Computed values

- CaCu5-type LaNi5 (P6/mmm): MS2 net magnetization 0.32 μB per atom
- Fe-Pt-Pd-Ni compound FePtPdNi (#47), +1% strain applied along the [010] axis: DFT-PBEsol net magnetization 1.16 μB per atom
- FeGeSi (Ima2), +3.6% shear strain between [001] and [100]: DFT-PBE net magnetization 0.34 μB per atom
- magnesium manganese telluride MgMnTe2 (#115), -1.2% strain applied along the [001] axis: DFT (LDA) net magnetization 0.00 μB per atom
- nickel manganese oxide Ni2Mn3O8 (#64): DFT (r2SCAN) net magnetization 0.39 μB per atom
- C15 GdPt2: DFT (LDA) net magnetization 0.00 μB per atom [experiment: saturation moment per atom = 2.26 μB]
- vanadium aluminum oxide VAlO3 (#155): DFT (r2SCAN) net magnetization 0.40 μB per atom
- sodium chromium oxide Na6Cr7O14 (#148): DFT (r2SCAN) net magnetization 0.74 μB per atom